[PET-OMat-S (machine-learned potential)] ScSnTe (P4/nmm), at 2 GPa (remark: without LO-TO splitting): highest phonon wavenumber at q = 0 (without LO–TO splitting) = 203 1/cm
[SevenNet-l3i5 (machine-learned potential)] IrN2 (P21/c), +2.4% uniaxial strain along [010] (remark: without LO-TO splitting): highest phonon wavenumber at q = 0 (without LO–TO splitting) = 794 1/cm
[hybrid DFT (HSE06)] MnCoNiSn intermetallic (F-43m, cubic), on the lattice of MnCoNiAl (remark: without LO-TO splitting): highest phonon wavenumber at q = 0 (without LO–TO splitting) = 302 1/cm
[DFT (r2SCAN)] titanium platinum nickel germanide Ti2PtNiGe2 (R3m, rhombohedral), +1% uniaxial strain along [0001] (remark: without LO-TO splitting): highest phonon wavenumber at q = 0 (without LO–TO splitting) = 295 1/cm
[DFT (PBEsol)] Sc2MnNiAu8 intermetallic (I4/mmm, tetragonal) (remark: without LO-TO splitting): highest phonon wavenumber at q = 0 (without LO–TO splitting) = 254 1/cm
[DFT (PBEsol)] ordered Mg0.2Hg0.4Zn0.4Se (I-4m2, tetragonal) (remark: without LO-TO splitting): highest phonon wavenumber at q = 0 (without LO–TO splitting) = 310 1/cm
[PET-MAD-S 1.6 (machine-learned potential)] Li5HF4 (R-3m) (remark: without LO-TO splitting): highest phonon wavenumber at q = 0 (without LO–TO splitting) = 1088 1/cm
[DFT (r2SCAN)] Ag2CdI4 (I-42m), -2.4% biaxial strain in the (100) plane (remark: without LO-TO splitting): highest phonon wavenumber at q = 0 (without LO–TO splitting) = 145 1/cm